Computed values

Compound, Space group, System, Method, Result
Sr2ZrGeO6, I4/m, -, SCAN, E_form -3.06 eV atom⁻¹
Hf10SnO21, #2, -, PBEsol, E_form -3.40 eV atom⁻¹
CuAlBPN4, I-4, -, DD-r²SCANH with spin-orbit coupling, DD-r2SCANH minimum direct gap minus fundamental gap 0.62 eV
Sr3Si4Se, #62, neutral vacant Se site (Va_Se), r²SCAN, change in net magnetic moment per vacancy 0.00 μB
RbNbTe2, #194, -, r²SCAN+rVV10, crystallographic density D_x 6.18 g cm⁻³; cohesive energy of the solid 3.93 eV atom⁻¹
CsMgSc23Hf6Se32S16, #10, -, r²SCAN+rVV10, shear modulus G 16 GPa; Young's modulus E 39 GPa
Cu5Ta4O12, C2/m, -, r²SCAN, crystallographic density D_x 7.24 g cm⁻³; E_compound − E_competing phases 114 meV/atom; cohesive energy of the solid 6.16 eV atom⁻¹; DOS at E_F 0.04 per eV per atom
Ni7Ga2O10, #2, (1-13) slab, r²SCAN, E_surf 1.02 J m-2
weberite-type La3TaO7, #63, "ion: O, by: vacancy, directions: 1", a learned potential (on structures that it relaxed and DFT didn't), ML-potential V_O hopping barrier E_mig for the easiest percolating pathway 1.04 eV
K2SnSe2S, #12, -, r²SCAN+rVV10, atomic volume 32.2 Å3/atom
Ca11CdW2O12F12, #1, -, r²SCAN+rVV10, E_form -3.51 eV atom⁻¹
hexagonal Mn3Ge, #194, -, r²SCAN, atomic volume 13.7 Å3/atom
YZnWO5, #55, -, r²SCAN, atomic volume 12.1 Å3/atom
Ca2PbSnSi2O10, #11, -, r²SCAN, magnetization M 0.00 Bohr magnetons per atom
NdSiC6, P6/mmm, -, r²SCAN+rVV10, crystallographic density D_x 4.30 g cm⁻³; E_compound − E_competing phases 25 meV/atom; DOS at E_F 0.25 per eV per atom
ordered Rb2Ba0.5Sr0.5ThO4, #12, -, HSE06, calculated E_g (with SOC) 4.16 eV